With HSE12, we obtain for Y<sub>3</sub>AsS<sub>2</sub> (P-3m1, no. 164) an electronic density of states near the Fermi level (within about 0.2 eV) of 0.282 states/eV per atom. Calculations on SrS3 (Aea2) with MS-B86bl yield a volume per atom of 26.8 Å^3/atom. Calculations on a (110) slab of Ag<sub>5</sub>Zr<sub>3</sub> (about 7 Å thick) with MS1 yield a work function φ of 4.08 eV. Calculations on the (11-20) surface of TaFeB4 (P6/mmm) (9.3 Å film) with r2SCAN+rVV10 (remark: doubtful: the cells may be in different spin or electronic states, so their differences needn't come from the stated change) yield a work function φ of 4.97 eV. Calculations on Al<sub>5</sub>PdCo<sub>4</sub> (101) (P4/mmm, no. 123) (5.5 Å film) with r2SCAN+rVV10 yield a net magnetic moment μ of 0.44 μB/atom. With mBEEF, we obtain for Rb<sub>2</sub>PBr<sub>5</sub> (100) (I4mm, no. 107) (19.3 Å film) an E<sub>vac</sub> − E<sub>CBM</sub> of 3.54 eV. Calculations on SnPd<sub>6</sub>Te<sub>2</sub> (I4mm, no. 107) with HSE06 yield an electronic density of states near the Fermi level (within about 0.2 eV) of 0.320 states/eV per atom. With HSE03, we obtain for a cobalt-on-nickel substitution (Co<sub>Ni</sub>) (site 2 of 2) in Ni<sub>4</sub>RuSi<sub>10</sub> (C2/m, no. 12) (1 in 12) an electronic density of states near the Fermi level (within about 0.4 eV) of 0.194 states/eV per atom.